r2SCAN + SOC predicts that monoclinic RhI2Br (C2/m) has a valence spin splitting of 0.00 meV, a valence spin splitting coefficient α of 0.00 eV Å, a conduction spin splitting of 0.00 meV and a conduction spin splitting coefficient α of 0.00 eV Å. r2SCAN + SOC gives trigonal LiCsSeO4 (P31c) a valence spin splitting of 0.00 meV and a conduction spin splitting of 0.00 meV. r2SCAN + SOC predicts that TlCdAlF6 (Imma) has a valence spin splitting of 0.00 meV, a valence spin splitting coefficient α of 0.00 eV Å, a conduction spin splitting of 0.00 meV and a conduction spin splitting coefficient α of 0.00 eV Å. r2SCAN + SOC predicts that C18H17BrN2O2 (P21) has a valence spin splitting of 0.00 meV and a conduction spin splitting of 0.00 meV. r2SCAN + SOC predicts that PbAtF (P4/nmm) has a valence spin splitting of 0.00 meV, a valence spin splitting coefficient α of 0.00 eV Å, a conduction spin splitting of 0.00 meV and a conduction spin splitting coefficient α of 0.00 eV Å. r2SCAN + SOC predicts that triclinic C6H11I3N2 (P-1) has a valence spin splitting of 0.00 meV, a valence spin splitting coefficient α of 0.00 eV Å, a conduction spin splitting of 0.00 meV and a conduction spin splitting coefficient α of 0.00 eV Å. r2SCAN + SOC predicts that orthorhombic Ta2BiO6F (Imma) has a valence spin splitting of 0.00 meV, a valence spin splitting coefficient α of 0.00 eV Å, a conduction spin splitting of 0.00 meV and a conduction spin splitting coefficient α of 0.00 eV Å. r2SCAN + SOC gives Ti3Ni4Sb4 (I-42m) a valence spin splitting of 0.00 meV, a valence spin splitting coefficient α of 0.13 eV Å and a conduction spin splitting of 0.00 meV. r2SCAN + SOC gives Zn(IO3)2 (P21) a valence spin splitting of 5 meV, a conduction spin splitting of 200 meV and a conduction spin splitting coefficient α of 1.0 eV Å. r2SCAN + SOC gives Cu2ZrSeS2 (C2/m) a valence spin splitting of 0.00 meV, a valence spin splitting coefficient α of 0.00 eV Å, a conduction spin splitting of 0.00 meV and a conduction spin splitting coefficient α of 0.00 eV Å. r2SCAN + SOC predicts that monoclinic Zn2MoO7Se (P21) has a valence spin splitting of 3 meV, a conduction spin splitting of 3 meV and a conduction spin splitting coefficient α of 0.09 eV Å. r2SCAN + SOC predicts that monoclinic ZnCaAs (C2/m) has a valence spin splitting of 0.00 meV, a valence spin splitting coefficient α of 0.00 eV Å, a conduction spin splitting of 0.00 meV and a conduction spin splitting coefficient α of 0.00 eV Å. r2SCAN + SOC predicts that cubic AlNaSiO4 (P213) has a valence spin splitting of 2 meV and a conduction spin splitting of 0.00 meV. r2SCAN + SOC gives monoclinic Au2B2Se3S (C2) a valence spin splitting of 77 meV, a conduction spin splitting of 0.00 meV and a conduction spin splitting coefficient α of 0.11 eV Å. r2SCAN + SOC predicts that trigonal TiSrLi2O4 (P3121) has a valence spin splitting of 0.00 meV and a conduction spin splitting of 0.00 meV. r2SCAN + SOC gives orthorhombic zirconium(IV) oxide (ZrO2) (Pnma) a valence spin splitting of 0.00 meV, a valence spin splitting coefficient α of 0.00 eV Å, a conduction spin splitting of 0.00 meV and a conduction spin splitting coefficient α of 0.00 eV Å.